compound & system & functional & remark & median energy of its other sites above the most stable [eV] \\
\hline
an extra S atom in amorphous Ti42Si8N50 & mean over cells & r²SCAN on a learned potential's geometries & a learned potential made the glass; too high, as those sites weren't relaxed in DFT & 4.25 \\
additional Cl atom in a-Ta$_4$N & ensemble average over cells & r²SCAN on a learned potential's geometries & a learned potential made the glass; too high, as those sites weren't relaxed in DFT & 2.88 \\
an extra Br atom in amorphous MoN & mean over cells & r²SCAN on a learned potential's geometries & a learned potential made the glass; too high, as those sites weren't relaxed in DFT & 5.46 \\